Simulation summary

tetragonal (P42/nmc) HfO₂:Ca with Ca at a cation-site fraction of 3.12% and compensating V_O at an O-site fraction of 1.56%, zero external stress, random alloy modelled by one Hf₃₁CaO₆₃ SQS by DFT (r2SCAN) (remark: the same calculation in r2SCAN+rVV10 missed its lab check; the tetragonal cell is distorted, and is tetragonal only on average; linear only in small fields; functionals disagree widely; the atoms moved further after the cell was relaxed, which leaves some stress) -> mean static dielectric constant at fixed strain 34.6, smallest principal component of the clamped static dielectric tensor 19.3, intermediate principal value of the clamped static dielectric tensor 36.3, maximum principal value of the clamped static dielectric tensor (constant strain) 48.3
HfO₂:Al (monoclinic P21/c, Al = 12.5% of cations, compensating V_O = 3.12% of O sites, adjacent cation planes ⊥ polar-phase b filled sequentially with Al), no external stress, supercell composition Hf₂₈Al₄O₆₂ by DFT (LDA) -> mean static dielectric constant at fixed strain 16.6, smallest principal component of the clamped static dielectric tensor 14.3, intermediate principal value of the clamped static dielectric tensor 17.2, maximum principal value of the clamped static dielectric tensor (constant strain) 18.2
tetragonal ZrO₂ in P42/nmc with non-compensating O vacancies at 4.69% of the O sites, no external stress, supercell composition Zr₃₂O₆₁ by DFT (LDA) (remark: the same calculation in r2SCAN+rVV10 missed its lab check) -> mean static dielectric constant at fixed strain 40.7, smallest principal component of the clamped static dielectric tensor 20.9, intermediate principal value of the clamped static dielectric tensor 49.8, maximum principal value of the clamped static dielectric tensor (constant strain) 51.5
t-phase (P42/nmc) ZrO₂ with Al and Ge dopants on 12.5% and 6.25% of the cation sites and compensating vacancies on 3.12% of the O sublattice, zero external stress, random alloy modelled by one Zr₂₆Al₄Ge₂O₆₂ SQS by DFT (r2SCAN) (remark: the same calculation in r2SCAN+rVV10 missed its lab check; the tetragonal cell is distorted, and is tetragonal only on average) -> mean static dielectric constant at fixed strain 25.1, smallest principal component of the clamped static dielectric tensor 19.8, intermediate principal value of the clamped static dielectric tensor 25.3, maximum principal value of the clamped static dielectric tensor (constant strain) 30.4
t-phase (P42/nmc) ZrO₂ with Al and Ga dopants on 6.25% and 6.25% of the cation sites and compensating vacancies on 3.12% of the O sublattice, zero external stress, random alloy modelled by one Zr₂₈Al₂Ga₂O₆₂ SQS by hybrid DFT (HSE06) (remark: the same calculation in r2SCAN+rVV10 missed its lab check; the tetragonal cell is distorted, and is tetragonal only on average) -> mean static dielectric constant at fixed strain 29.1, smallest principal component of the clamped static dielectric tensor 20.4, intermediate principal value of the clamped static dielectric tensor 32.0, maximum principal value of the clamped static dielectric tensor (constant strain) 34.9
monoclinic (P21/c) HfO2 with Ce on 3.12% of the cation sites, stress-free, one quasi-random Hf31CeO64 cell by hybrid DFT (HSE06) -> mean static dielectric constant at fixed strain 17.4, smallest principal component of the clamped static dielectric tensor 14.7, intermediate principal value of the clamped static dielectric tensor 17.8, maximum principal value of the clamped static dielectric tensor (constant strain) 19.6
tetragonal (P42/nmc) ZrO₂:Ga with Ga at a cation-site fraction of 6.25% and compensating V_O at an O-site fraction of 1.56%, εxx = εyy = 0% referred to the polar phase's (001) plane, this phase's own lowest-energy orientation, one SQS realization, Zr₃₀Ga₂O₆₃ by DFT-PBEsol (remark: the same calculation in r2SCAN+rVV10 missed its lab check) -> mean static dielectric constant at fixed strain 46.5, out-of-plane static dielectric constant (constant strain, c axis in plane) 60.2, smallest principal component of the clamped static dielectric tensor 19.9, intermediate principal value of the clamped static dielectric tensor 58.6, maximum principal value of the clamped static dielectric tensor (constant strain) 61.2
polar orthorhombic (Pca21) HfO2 with Ca on 6.25% of the cation sites and compensating vacancies on 3.12% of the O sites, (001) film at +2% biaxial strain, one quasi-random Hf30Ca2O62 cell by DFT (r2SCAN) (remark: not checked against measurements) -> mean static dielectric constant at fixed strain 24.0, static dielectric constant normal to the film at fixed strain 25.4, mean electronic dielectric constant 4.56, long-axis (a) static dielectric constant, strain-clamped 20.6, static dielectric constant along b at fixed strain 26.1, static dielectric constant parallel to the polarization axis c at constant strain 25.4
perovskite modification of BaTiO₃, (111) film at +2% biaxial strain, space group Cm, pseudocubic axes a ≤ b ≤ c, single domain at 0 K and fixed strain by DFT (LDA) (remark: the same calculation in r2SCAN+rVV10 missed its lab check; the cell is polar, so this may be a frozen ferroelectric's response) -> average total (electronic + ionic) dielectric constant 48.2, out-of-plane static dielectric constant 47.6, εs along a 44.8, εb(0) 49.7, total (ionic + electronic) dielectric constant in the c direction 50.2
tetragonal (P42/nmc) Hf0.5Zr0.5O2 with Mg on 6.25% of the cation sites and compensating vacancies on 3.12% of the O sites, clamped to the polar phase's (001) plane at -2% biaxial strain, in its own lowest orientation, one quasi-random Hf15Zr15Mg2O62 cell by r2SCAN+rVV10 (remark: this method missed its lab check; the tetragonal cell is distorted, and is tetragonal only on average) -> mean static dielectric constant at fixed strain 35.0, out-of-plane static permittivity at constant strain, with the four-fold axis perpendicular to the film 20.0, smallest principal component of the clamped static dielectric tensor 19.9, intermediate principal value of the clamped static dielectric tensor 35.0, maximum principal value of the clamped static dielectric tensor (constant strain) 50.0
tetragonal (P42/nmc) ZrO2 with Ge on 3.12% of the cation sites and uncompensated vacancies on 3.12% of the O sites, stress-free, one quasi-random Zr31GeO62 cell by r2SCAN+rVV10 (remark: this method missed its lab check) -> mean static dielectric constant at fixed strain 44.7, smallest principal component of the clamped static dielectric tensor 20.2, intermediate principal value of the clamped static dielectric tensor 55.0, maximum principal value of the clamped static dielectric tensor (constant strain) 59.0
rutile TiO2 with 2 Al for Ti and 1 O vacancy in 16 formula units, lowest arrangement found, (101) film strained 50% of the way to the lattice of IrO2, space group Cm, the ideal rutile cell's axes, single domain at 0 K and fixed strain by DFT (LDA) (remark: the same calculation in r2SCAN+rVV10 missed its lab check; the rutile cell can't hold a distortion that may lower it; functionals give different space groups; for one orientation of the dopants; the cell is polar, so this may be a frozen ferroelectric's response; undoped rutile TiO2 comes out much too soft) -> average total (electronic + ionic) dielectric constant 180, out-of-plane static dielectric constant 298, εs along a 80.6, εb(0) 73.4, total (ionic + electronic) dielectric constant in the c direction 386
Sc-doped polar orthorhombic ZrO₂ (Pca2₁) with Sc on 6.25% of cation sites and charge-compensating vacancies on 1.56% of O sites, (001) film, εxx = εyy = -2%, single SQS cell (Zr₃₀Sc₂O₆₃) by DFT-PBEsol (remark: not checked against measurements) -> mean static dielectric constant at fixed strain 24.7, static dielectric constant normal to the film at fixed strain 27.8, mean electronic dielectric constant 5.46, long-axis (a) static dielectric constant, strain-clamped 20.9, static dielectric constant along b at fixed strain 25.4, static dielectric constant parallel to the polarization axis c at constant strain 27.8
polar orthorhombic (Pca21) HfO2 with Mg on 3.12% of the cation sites and compensating vacancies on 1.56% of the O sites, (001) film at 0% biaxial strain, one quasi-random Hf31MgO63 cell by r2SCAN+rVV10 (remark: not checked against measurements) -> mean static dielectric constant at fixed strain 20.7, static dielectric constant normal to the film at fixed strain 21.6, mean electronic dielectric constant 4.66, long-axis (a) static dielectric constant, strain-clamped 18.4, static dielectric constant along b at fixed strain 22.1, static dielectric constant parallel to the polarization axis c at constant strain 21.6
tetragonal (P42/nmc) HfO2 with Ba on 6.25% of the cation sites and Mo on 6.25% of the cation sites, stress-free, one quasi-random Hf28Ba2Mo2O64 cell by DFT-PBEsol (remark: the same calculation in r2SCAN+rVV10 missed its lab check; the tetragonal cell is distorted, and is tetragonal only on average) -> mean static dielectric constant at fixed strain 36.3, smallest principal component of the clamped static dielectric tensor 24.3, intermediate principal value of the clamped static dielectric tensor 37.9, maximum principal value of the clamped static dielectric tensor (constant strain) 46.6
polar orthorhombic (Pca21) ZrO2 with Lu on 6.25% of the cation sites and compensating vacancies on 1.56% of the O sites, (001) film at 0% biaxial strain, one quasi-random Zr30Lu2O63 cell by DFT (r2SCAN) (remark: not checked against measurements) -> mean static dielectric constant at fixed strain 25.6, static dielectric constant normal to the film at fixed strain 28.1, mean electronic dielectric constant 4.95, long-axis (a) static dielectric constant, strain-clamped 21.5, static dielectric constant along b at fixed strain 27.1, static dielectric constant parallel to the polarization axis c at constant strain 28.1
Sb-doped polar orthorhombic Hf₀.₅Zr₀.₅O₂ (Pca2₁) with Sb on 6.25% of cation sites and charge-compensating vacancies on 1.56% of O sites, zero external stress, random alloy modelled by one Hf₁₅Zr₁₅Sb₂O₆₃ SQS by DFT (LDA) -> mean static dielectric constant at fixed strain 23.9, long-axis (a) static dielectric constant, strain-clamped 21.6, static dielectric constant along b at fixed strain 25.7, static dielectric constant parallel to the polarization axis c at constant strain 24.5
Gd-doped monoclinic Hf₀.₅Zr₀.₅O₂ (P21/c) with Gd on 12.5% of cation sites and charge-compensating vacancies on 3.12% of O sites, zero external stress, random alloy modelled by one Hf₁₄Zr₁₄Gd₄O₆₂ SQS by DFT-PBEsol -> mean static dielectric constant at fixed strain 19.3, smallest principal component of the clamped static dielectric tensor 16.6, intermediate principal value of the clamped static dielectric tensor 19.8, maximum principal value of the clamped static dielectric tensor (constant strain) 21.6
rocksalt MgO with 1 Mg replaced by Be in a supercell of 16 formula units, (111) film clamped to the lattice of TiN, space group Cm, pseudocubic axes a ≤ b ≤ c, single domain at 0 K and fixed strain by r2SCAN+rVV10 with PBEsol's Born charges and ε∞ (remark: this method missed its lab check; r2SCAN+rVV10 misses the rise in permittivity seen in real (Be,Mg)O films) -> average total (electronic + ionic) dielectric constant 10.1, out-of-plane static dielectric constant 10.0, εs along a 10.1, εb(0) 10.2, total (ionic + electronic) dielectric constant in the c direction 10.2
tetragonal (P42/nmc) ZrO₂:Sm with Sm at a cation-site fraction of 12.5% and compensating V_O at an O-site fraction of 3.12%, zero external stress, random alloy modelled by one Zr₂₈Sm₄O₆₂ SQS by DFT-PBEsol (remark: the same calculation in r2SCAN+rVV10 missed its lab check; the tetragonal cell is distorted, and is tetragonal only on average; the cell is held, and may deform if free) -> mean static dielectric constant at fixed strain 38.0, smallest principal component of the clamped static dielectric tensor 31.5, intermediate principal value of the clamped static dielectric tensor 35.7, maximum principal value of the clamped static dielectric tensor (constant strain) 46.8
Hf₀.₅Zr₀.₅O₂:Sn (Pca2₁, Sn on 18.8% of cation sites), zero external stress, random alloy modelled by one Hf₁₃Zr₁₃Sn₆O₆₄ SQS by DFT-PBEsol -> mean static dielectric constant at fixed strain 24.5, long-axis (a) static dielectric constant, strain-clamped 20.1, static dielectric constant along b at fixed strain 26.0, static dielectric constant parallel to the polarization axis c at constant strain 27.5
tetragonal (P42/nmc) ZrO2, clamped to the polar phase's (111) plane at +3% biaxial strain, in its own lowest orientation by DFT (LDA) (remark: the same calculation in r2SCAN+rVV10 missed its lab check; functionals disagree widely) -> mean static dielectric constant at fixed strain 72.7, strain-clamped static relative permittivity normal to the film, c axis at about 55° to the normal 27.1, smallest principal component of the clamped static dielectric tensor 18.5, intermediate principal value of the clamped static dielectric tensor 35.4, maximum principal value of the clamped static dielectric tensor (constant strain) 164.2
perovskite SrTiO3 with 1 La for Sr and 1 Al for Ti in 4 formula units, lowest arrangement found, (001) film clamped to the lattice of LaNiO3, space group P2, pseudocubic axes a ≤ b, single domain at 0 K and fixed strain by r2SCAN+rVV10 with PBEsol's Born charges and ε∞ (remark: this method missed its lab check; for one orientation of the dopants; omits the quantum motion that keeps real SrTiO3 non-polar) -> average total (electronic + ionic) dielectric constant 77.5, out-of-plane static dielectric constant 75.3, εs along a 60.2, εb(0) 97.2, total (ionic + electronic) dielectric constant in the c direction 75.3
Hf₀.₅Zr₀.₅O₂ in the polar orthorhombic Pca2_1 phase, (001) film, εxx = εyy = +3%, single SQS cell (Hf₁₆Zr₁₆O₆₄) by DFT-PBEsol (remark: not checked against measurements) -> mean static dielectric constant at fixed strain 28.7, static dielectric constant normal to the film at fixed strain 28.4, mean electronic dielectric constant 5.32, long-axis (a) static dielectric constant, strain-clamped 22.9, static dielectric constant along b at fixed strain 34.7, static dielectric constant parallel to the polarization axis c at constant strain 28.4